First-principles data

the reaction Ti(CH3)2Cp2* → Ti(cyclo[CCHCHCHCH])(CH3)2(Cp)* + H* on Al-terminated Al3Ti(110) precovered with 2.7 CH3CH(CH2)CH3 per nm² (1.87 nm² cell) was studied in harmonic transition-state theory on rev-vdW-DF2 (remark: this method missed its lab check on clean surfaces' barriers; the program warned about an electronic state; an adsorbed state may be short-lived; it may split as it lands; the barrier may be too high, as the path starts above the reactants' lowest state; may be too fast, as any rise to the separated fragments isn't counted), where its log10 of the rate constant of the forward reaction in s⁻¹ at 200 °C equals -4.3, its log10 of the rate constant of the forward reaction in s⁻¹ at 300 °C equals -1.4 and its log10 of the rate constant of the forward reaction in s⁻¹ at 400 °C equals 0.6.
Within r²SCAN+rVV10, a free-standing (011) film of 8 cation layers cut from polar orthorhombic (Pca21) HfO2 (polar axis c, 1×2 cell, with 1 × (F⁻ added on the positive face and O replaced by F on the negative face) per 74 Å² cell) (remark: not checked against measurements) is found to have a ⟨d_M–O⟩ for μ_4-O at the positive polar surface of 2.18 Å and an average Bader charge of 4-fold coordinated O on the positive polar surface of -1.35 e.
Within r²SCAN+rVV10//rev-vdW-DF2, CH₃C(C)N adsorbed on the Al-terminated Al₃Ta(110) surface (remark: the same calculation in rev-vdW-DF2 missed its lab check) is found to have a formation energy referenced to gas-phase CH₄, NH₃ and H₂ of 3.45 eV.
Within hybrid DFT (HSE06), Mo on Se's site beside a vacancy of Se in the same plane in free-standing monolayer 2H-MoSe2 (remark: not checked against measurements) is found to have a formation energy when neutral (from bcc Mo and solid Se) of 7.27 eV, a formation energy of the neutral defect under Mo-rich conditions of 4.96 eV and a formation energy of the neutral defect under Se-rich conditions of 9.58 eV.
Within LAK, anti-CdI2-type dititanium monoxide [P3̄m1, No. 164] (r2SCAN structure) is found to have a ρλ along the a axis at constant λ of 20.6 ×10⁻¹⁶ Ω m², a ρλ along the c axis at constant λ of 11.3 ×10⁻¹⁶ Ω m² and a resistivity-mean free path product ρλ in the constant-λ approximation (from the orientationally averaged conductivity) of 16.2 ×10⁻¹⁶ Ω m².
the gas-phase reaction Ti(OMe)4 → TiH(OMe)3 + HCHO was studied in transition-state theory on PBE0-D3(BJ) (remark: not checked against measurements; the saddle lies below the separated products), where its log10 of the high-pressure-limit rate constant in s⁻¹ at 200 °C equals -13.0, its log10 of the high-pressure-limit rate constant in s⁻¹ at 300 °C equals -8.3 and its log10 of the high-pressure-limit rate constant in s⁻¹ at 400 °C equals -5.0.
Within PBE0-D3(BJ)/SMD//B3LYP-D4, the aqueous Si–O cleavage reaction between NH₂OH (reacting at its O site) and Si(OH)₂F-OSi(OH)₃ (a molecular model of SiO₂) (3 further explicit waters, etchant at 1 mol/L, an alternative to the lowest path found, associative path) (remark: this method missed its lab check) is found to have an effective activation Gibbs energy at 25 °C (maximum rise above the lowest preceding minimum, reactants included) of 74.1 kJ mol⁻¹.
The band of the O-H stretch of weakly hydrogen-bonded OH bonded to Si (one mode per cell) at the reacting site after the step O-H* + Si2Cl6 → O-Si(SiCl3)Cl2* + HCl (SiCl3 = trichlorosilyl) on amorphous SiO2 with 4.1 OH per nm² (1.5 nm² cell) was studied in r²SCAN+rVV10 (remark: not checked against measurements; one small patch, and a learned potential made the glass; the product may have lower forms), where its IR band intensity per simulation cell (electric field along the surface normal) equals 25 km/mol.
Within r²SCAN+rVV10, the reaction Si-O + H2 → Si-H + H-O of one molecule with one Si-O bond in non-crystalline HfSiO₄ (at one 1.59 Å bond picked for a low transition state, with the attacked Si bonded to 4 O, and the leaving O to 1 Si and 1 Hf at an angle of 103° to the bond, in the product) (remark: a learned potential made the glass; other bonds change too; the attacked bond doesn't fully break) is found to have a Bader effective charge of the Si being attacked of 3.18 e, a partial charge (Bader) on the leaving O of -1.44 e, a QTAIM charge of the molecule's attacking H atom of -0.68 e and a Bader charge of the transferred hydrogen of 0.69 e.
Within r²SCAN+rVV10, wurtzite-type AlN with magnesium substituted on 33.3% and vanadium on 16.7% of the cation sites (stress-free, one quasi-random Al24Mg16V8N48 cell, single domain) (remark: functionals disagree widely) is found to have a piezoelectric tensor component e33 at fixed internal coordinates of -0.53 C/m² and a piezoelectric tensor component e33, internal-displacement contribution of 2.66 C/m².
Within r²SCAN+rVV10, Cd-doped wurtzite ZnS with Cd on 25% of cation sites (stress-free, one quasi-random Zn36Cd12S48 cell, single domain) (remark: not checked against measurements) is found to have a piezoelectric coefficient d33 of 3.9 pm/V, a piezoelectric coefficient d31 of -2.3 pm/V, a piezoelectric coefficient d15 of -6.7 pm/V and a d33,f with in-plane substrate clamping, along c of 2.30 pm/V.
The reaction Ge-H* + Ge2H6 → Ge-GeH3* + GeH4 on Ge(100)-(2×1), with one H on each dimer atom (1.28 nm² cell, gas at 10 Pa) was studied in transition-state theory on rev-vdW-DF2//r²SCAN+rVV10 (remark: this method missed its lab check on sticking probabilities; a lower path may exist; with estimated vibrations), where its base-10 logarithm of the per-site net rate in s⁻¹ at 150 °C, assuming no competing reactions equals -17.9, its base-10 logarithm of the per-site net rate in s⁻¹ at 250 °C, assuming no competing reactions equals -14.4, its base-10 logarithm of the per-site net rate in s⁻¹ at 350 °C, assuming no competing reactions equals -12.0 and its base-10 logarithm of the per-site net rate in s⁻¹ at 450 °C, assuming no competing reactions equals -10.2.
Tetrakis(dimethylamido)hafnium adsorbed on bare (110) face of molybdenum (1.12 nm² cell, gas at 10 Pa) was studied in transition-state theory on r²SCAN+rVV10, where its base-10 logarithm of the equilibrium fractional coverage of the intact adsorbate at 250 °C, without reactions equals 0.0.
Within r²SCAN+rVV10, one NH3 molecule in SiOCN (amorphous, 11 at% H, model formula Si₄₀O₄₀N₁₈C₁₀H₁₄) (remark: not checked against measurements; the glass is a bond-switching model) is found to have a permeation energy barrier ΔE_perm (top of the easiest pathway through the glass, with the free gas as zero), median value for 5 cells of 0.39 eV, an E_perm incl. ZPE (top of easiest path through the glass vs. free gas, median of 5 cells) of 0.51 eV, a median percolation barrier for diffusion through 5 glass cells, each measured from its deepest site of 1.16 eV and a ZPE-corrected diffusion barrier (highest point on the lowest-barrier path through the glass, relative to the most stable site, median of 5 cells) of 1.20 eV.
Within DFT (r2SCAN), an O atom (bonded to 2 Ga and 1 Zn; 3.02 Å from the defect) at interstitial H (charge +1; as a hydroxyl; nearest metals Ga at 2.5 Å, Ga at 2.5 Å, Zn at 2.5 Å, Zn at 2.5 Å and Ga at 2.6 Å) in a-Ga-Zn-O (cation ratio Ga:Zn = 5:1) (remark: not checked against measurements; a learned potential made the glass; includes a lasting rearrangement of the glass; without the cell's charged background, about 0.2 eV higher per unit of positive charge; with the core hole its sign may differ) is found to have an initial-state O 1s core-level binding energy shift relative to the O average in the defect-free film of -0.43 eV and a defect-induced initial-state shift in the O 1s binding energy of the same atom of -0.26 eV.
S substituting for Ti at the coincidence interface of C54 TiSi2(001) with Ti-terminated TiN(111) (one solute atom per 1.38 nm², matched at 7:19 surface cells, rotated by 4.2°, TiN strained by -3.1% and -3.6%, with a the shortest axis and c the longest) was studied in RPBE (remark: the same calculation in r2SCAN missed its lab check; an idealized interface, with no sites tried inside the TiN; the host has moments that may be an artifact; the interface was relaxed in a higher electronic state; the conductor would break within itself first), where its Rice-Wang ΔW_sep per solute, solute retained on the cleaved TiN surface (< 0 embrittling) equals -3.08 eV.